Compound & Space group & Case & Method & Remark & Surface energy [J m⁻²] & experimental value \\
\hline
osarsite (OsAsS) & P21/c & (001) surface & r2SCAN & - & 1.45 & - \\
Ca3Mg6SnGeSi3 & P63 & (0001) surface & r2SCAN & may be polar & 1.04 & - \\
Nb$_{3}$TiAg$_{8}$Sr$_{3}$O$_{13}$ & C2 & (11$\bar{1}$) facet & r2SCAN+rVV10 & - & 1.24 & - \\
Sn$_{2}$HfS$_{4}$ & Pbam & (210) facet & r2SCAN+rVV10 & - & 0.20 & - \\
Ca2Zr7O16 & R-3 & (2-1-13) surface & r2SCAN & - & 0.96 & - \\
Al$_{4}$GeAs$_{3}$ & P$\bar{4}$3m & (210) facet & r2SCAN & - & 0.77 & - \\
BeThN2 & R-3m & (01-12) surface & r2SCAN+rVV10 & - & 0.98 & - \\
TlGaTe2 & I4/mcm & (110) surface & r2SCAN & may be polar & 0.46 & - \\
TaON & C2/m & (010) facet & r2SCAN & - & 1.11 & - \\
NbBiK$_{2}$O$_{6}$ & Fm$\bar{3}$m & (110) facet & r2SCAN & - & 0.98 & - \\
ordered PtSe$_{0.25}$S$_{0.75}$ & P$\bar{4}$m2 & (114) facet & r2SCAN & - & 1.04 & - \\
Co$_{2}$FeSi$_{6}$ & P$\bar{3}$m1 & (0001) facet & r2SCAN & - & 1.67 & - \\
NbB$_{12}$ & Fm$\bar{3}$m & (331) facet & r2SCAN & - & 2.43 & - \\
VPdB$_{5}$P$_{6}$O$_{26}$ & P2 & (100) facet & r2SCAN & may be polar & 0.98 & - \\
Re$_{2}$VTa$_{2}$ & I4mm & (107) facet & r2SCAN & - & 3.42 & - \\
FER-type zeolite SiO$_{2}$ & Immm & (001) facet & r2SCAN & - & 0.93 & SiO2 (amorphous): mean surface energy = 0.27 J/m² (surface enthalpy) \\